Computed values

formula  space group  case  method  remark  formation enthalpy [eV per atom]
hexagonal ZrNb3B8  P6/mmm, no. 191  -  PBE  -  -0.8
tetragonal Sr2CdSi2O7  P-421m, no. 113  -  RPBE  doubtful: it includes the strain energy of another functional's geometry  -2.5
trigonal ordered GaSe0.5S0.5  P-3m1, no. 164  isolated sheet, layer count 1  PBE  doubtful: it includes the strain energy of another functional's geometry  -0.6
orthorhombic Ru2Rh  Cmcm, no. 63  -  r²SCAN  doubtful: it includes the strain energy of another functional's geometry  0.0